Task: estimate the DFT-HSE06 result for SnIn₂SrO₆ (No. 146).
Answer: calculated bandgap 3.1 eV

Q: What does GFN1-xTB (tight binding) give for AlGa₄BAs₆ (No. 156)?
A: The lowest optical phonon frequency at Γ (imaginary shown as negative) is 31.64 cm-1.

Task: estimate the rVV10 result for SnO (No. 29) (remark: without LO-TO splitting).
Answer: highest phonon wavenumber at q = 0 (without LO–TO splitting) 480 cm-1

Q: What does DFT-r2SCAN give for GaGd₃O (No. 115) (on the lattice of Gd3AlO)?
A: The magnetization M is 0.0 Bohr magnetons per atom.

Q: What does PET-OMat-S (machine-learned potential) give for SnAu₈Si (No. 111)?
A: The maximum phonon frequency at Γ (simulation cell) is 307.9 cm-1.

Q: What does DFT-PBEsol give for NiSnSb (No. 216)?
A: The volume is 21 Å³ per atom.

Q: What does DFT-r2SCAN give for AgK₂SbO₄ (No. 82) (+2% biaxial strain in the (001) plane, other dimensions held)?
A: The mean nearest-neighbour distance is 2.185 Å, the shortest center-to-vertex distance in the Sb coordination polyhedron is 1.895 Å and the maximum distance from Sb to its first-shell neighbors is 1.895 Å.

Q: What does r2SCAN+rVV10 give for Ba₂SbAsO₆ (No. 225)?
A: The harmonic mean of the directional hole effective masses is 0.573 m_e.

Task: estimate the r2SCAN+rVV10 result for GaCu₂Mn (No. 123) (remark: not the ground state).
Answer: magnetization M 0.9 Bohr magnetons per atom

Q: What does PBEsol+D3(BJ) give for Li6NI3 (P-3m1)?
A: The volume is 18 Å³ per atom.

Q: What does DFT-HSE06 give for Ru₅Ge (No. 10) (+2% uniaxial strain along [010], other dimensions held)?
A: The calculated bandgap is 0.0 eV.

Task: estimate the PET-OMat-S+D3(BJ) (machine-learned potential) result for PbAl₂Br₆ (No. 146).
Answer: elastic stiffness c44 2.44 GPa and Poisson's ratio (Voigt–Reuss–Hill average) 0.304